When V4CoNi3Cu4 (P2/m) is calculated with r2SCAN meta-GGA, the formation energy is -0.07 eV per atom.

When the (100) surface of RhBi3 (Im-3) is calculated with r2SCAN meta-GGA, the adsorption energy of H by r2SCAN is -0.11 eV, the adsorption energy of CH3 by r2SCAN is 0.93 eV and the adsorption energy of H less that of CH3 by r2SCAN is -1.04 eV.

When a tetragonal Nb12Rb4O19(001) slab (I4/mmm, No. 139) is calculated with r2SCAN meta-GGA, the surface energy is 0.17 J/m².

We ran the study of a defect (r2SCAN, against HSE06's band edges) on O vacancy in Na2W2O7 (Cmce) and found that its defect's formation energy in mid-gap, under the growth that favours it is 1.34 eV.

We ran r2SCAN meta-GGA on tetragonal Pd11S2 (P-4m2, No. 115) (remark: the magnetic order is undecided) and found that its largest atomic moment is 0.22 μB, its magnetisation is 0.07 T, its size of the spin polarisation at Fermi level is 30 % and its lead of parallel spins over the best other order is 0.0 meV per magnetic atom.

When BaNiGeO (P4/nmm) (compare: mixture) is calculated with PBEsol against the same mixture relaxed again, the energy in PBEsol above the mixture of its competing phases is 64 meV per atom.

When Cu4Ge (I4/m) is calculated with r2SCAN meta-GGA, the bulk modulus is 148 GPa.

When cubic SnPtSi (F-43m, No. 216) is calculated with r2SCAN meta-GGA, the net magnetic moment is 0.00 μB per atom.

When ZrGa2-type Al2Ti is calculated with r2SCAN meta-GGA, the formation energy is -0.47 eV per atom.

We ran DFT (PBEsol) on monoclinic Zn4RbSbTe3O16 (P2/m, No. 10) and found that its bulk modulus is 90 GPa.

We ran HSE06 hybrid DFT on monoclinic AsSeCl (P2_1/c, No. 14) and found that its calculated band gap is 2.41 eV.

We ran r2SCAN+rVV10 on monoclinic TaScO4 (P2_1/c, No. 14) and found that its net magnetic moment is 0.00 μB per atom.